Simulation summary

| Formula | Space group | experiment | Theory | Remark | Magnetization M [μB per atom] |
|---|---|---|---|---|---|
| MnCo3Ga2 | Cmmm | - | r²SCAN | - | 0.00 |
| BaZnSnSe4 | P4/nbm | - | r²SCAN | - | 0.00 |
| SbO2 | R3m | - | r²SCAN | - | 0.00 |
| Cu3MgGeTc3O12 | R3 | - | r²SCAN+U | - | 0.00 |
| Ti2SeS2 | C2/m | - | r²SCAN+rVV10 | - | 0.01 |
| Na4Li2Co2O5 | P4_2/mnm | - | HSE | - | 0.00 |
| HfO(NO3)2 | Pnma | - | r²SCAN+rVV10 | - | 0.00 |
| Mn2O(PO4) | P2_1/c | - | r²SCAN+U | - | 0.50 |
| Hf25Zr6FeC32 | Pm-3m | - | GGA-PBEsol | - | 0.00 |
| Ni2VTe2 | P4mm | - | r²SCAN | - | 0.28 |
| BiTaCl8 | C2/c | - | rev-vdW-DF2 | - | 0.00 |
| SrGa4Bi2Sb2 | P-3m1 | - | r²SCAN+rVV10 | - | 0.00 |
| TlMg2OsO6 | P1 | - | HSE | - | 0.00 |
| ZrPdB | Cmmm | - | r²SCAN | - | 0.00 |
| Ca3Zn2O5 | P3m1 | - | r²SCAN | - | 0.01 |
| MgAl2S4 | I-4 | - | r²SCANh | - | 0.00 |
| Li2NiGeO4 | Imma | - | r²SCAN+U | - | 0.00 |
| Zr2Ta2Mn3 | I4/mmm | - | r²SCAN | - | 0.00 |
| NbWS4 | P-6m2 | - | r²SCAN | - | 0.00 |
| Ba4Mn2As2Te3 | I4/mmm | - | r²SCAN+rVV10 | - | 0.00 |
| Ta4N | C2/c | - | r²SCAN | - | 0.00 |
| BaSc2Sn3 | P6/mmm | - | r²SCAN | - | 0.00 |
| CuMnRhO4 | Imma | CuMnRhO4 (spinel, Fd-3m): saturation moment per atom 0.336 μB (4.2 K) | HSE06+D3 | - | 0.43 |
| Sr2AlSbO5 | I4/mmm | - | r²SCAN | - | 0.00 |
| filled skutterudite KFe4Sb12 | - | - | r²SCAN | - | 0.00 |
| Co2InAlO6 | P2_1/c | - | r²SCAN+U | - | 0.00 |
| BiHg3TeS3Br | P6_3mc | - | r²SCAN+rVV10 | - | 0.00 |
| Mn5AgAs2 | I4/mmm | - | r²SCAN+rVV10 | the magnetic order is undecided | 0.37 |
| NaLiRuNbO6 | Pc | - | r²SCAN | - | 0.00 |
| Ba2Fe3RuGe4 | C2 | - | r²SCAN | the magnetic order is undecided | 0.00 |
| Sr2ZnGeS5 | Cmce | - | r²SCAN | - | 0.00 |
| InVTe3 | C2/c | - | r²SCAN+rVV10 | the magnetic order is undecided | 0.40 |